First-principles data

Calculations on Sc2Ge2Te5 (P-3m1, #164) (P-3m1-type order, 0% pairs of dissimilar atoms) with DFT (LDA) (remark: doubtful: it includes the strain energy of another functional's geometry) yield an E − E(P-3m1 order, 29% unlike pairs) of 50.01 meV/atom.